DFT results

With DFT (r2SCAN), we obtain for a (100) slab of orthorhombic MoYO3 [Pnma] (11.8 Å film) (remark: not the ground state) a maximum local spin moment of 1.860 μ_B.
With DFT (r2SCAN), we obtain for a neutral Cu interstitial in La3MoO6 [R-3] (40-atom cell) (remark: not the ground state) a maximum local spin moment of 1.959 μ_B.
With BEEF-vdW, we obtain for a (010) slab of sigma-nickel diphosphate [P21/c] (4.9 Å film) (remark: not the ground state) a maximum local spin moment of 1.611 μ_B.
With DFT-PBEsol, we obtain for a (001) slab of tetragonal chromium dibromide [P42/mnm] (7.5 Å film) a maximum local spin moment of 3.700 μ_B, a MAE (positive for easy axis) of 0.009 meV atom⁻¹, a magnetocrystalline anisotropy energy per unit film area (positive for an easy axis) of 0.044 mJ/m² and an orbital magnetic moment of the most magnetic element of 0.009 μ_B.